r2SCAN+rVV10 gives C13H14Cl2N2Zn [P21/m, No. 11] a bulk modulus B of 12 GPa.
r²SCAN predicts that Li3Co2H9 [P63/mmc, No. 194] has an electron band mass of 1.50 m0.
r2SCAN+rVV10 gives CsInCl2F2 [P4/mmm] a m_e* in the ab plane of 0.52 m0 and an electron m* (∥ c) of 0.32 m0.
r²SCAN gives L12 Pt3Ag [Pm-3m, No. 221] a C_abs/V of a small sphere in water (400–700 nm) of 14 μm²/μm³ and a C_abs/V of a small sphere in water (700–1350 nm) of 2.3 μm²/μm³.
r²SCAN gives Rh2TaIn [I4/mmm, No. 139] an avg. Bader vol. (Rh) of 17.6 Å^3, an avg. Bader vol. (Ta) of 13.7 Å^3 and an avg. Bader vol. (In) of 14.9 Å^3.
r2SCAN+rVV10 predicts that Tl2AsCl5 [I4mm, No. 107] has a volume per atom of 28.3 Å^3/atom.
r²SCAN predicts that Sr2Ca3Ag4 [P21/c] has an orbital-resolved DOS at E_F for Sr 4d (eV⁻¹ per Sr atom) of 0.62, an orbital-resolved DOS at E_F for Ca 3d (eV⁻¹ per Ca atom) of 0.47 and an orbital-resolved DOS at E_F for Ag 4d (eV⁻¹ per Ag atom) of 0.024.
r2SCAN+rVV10 predicts that La8Sn3Te4S [R-3m] has a reflectivity at 450 nm of 32 %, a reflectivity at 550 nm of 36 %, a reflectivity at 633 nm of 35 % and a reflectivity at 650 nm of 35 %.
r²SCAN predicts that NiIr3 [I4/mmm, No. 139] has a shear modulus of 175 GPa, an E-modulus of 446 GPa, a Poisson's ratio of 0.27, a calculated density of 19.6 g/cm3, a bulk modulus under hydrostatic loading of 329 GPa and an A^U of 0.31.
HSE gives Na2DyBiSe4 [P2/m, No. 10] (remark: 4f levels left out) a theoretical minimum vertical gap between the valence and conduction bands of 2.47 eV.
r²SCAN predicts that Pt12AgGa3 [P4/mmm, No. 123] has a theoretical energy band gap of 0.00 eV.
r²SCAN predicts that La5Al2Sn2 [Cmce, No. 64] has an orbital-resolved DOS at E_F for La 5d (eV⁻¹ per La atom) of 0.57, an orbital-resolved DOS at E_F for La 4f (eV⁻¹ per La atom) of 0.081, an orbital-resolved DOS at E_F for Al 3p (eV⁻¹ per Al atom) of 0.70, an orbital-resolved DOS at E_F for Sn 5s (eV⁻¹ per Sn atom) of 0.010 and an orbital-resolved DOS at E_F for Sn 5p (eV⁻¹ per Sn atom) of 0.52.